First-principles data

We ran r²SCAN+SOC on Sr2N2Cl (space group C2/c) (remark: doubtful: it includes the strain energy of another functional's geometry) and found that its enthalpy of formation is -1.4 eV per atom.

When orthorhombic CdHg<sub>3</sub>S<sub>2</sub>SeTe (space group Imm2, orthorhombic) is calculated with PET-OMAD-S (machine-learned potential), the enthalpy of formation is -0.2 eV per atom.